* cadmium germanium phosphide (R3m), with the lattice vectors of PbGeP2: optB86b-vdW electronic DOS in a window of about ±0.2 eV centered on the Fermi energy 0.364 states/eV per atom, average band velocity magnitude at E_F 3.262 10⁵ m/s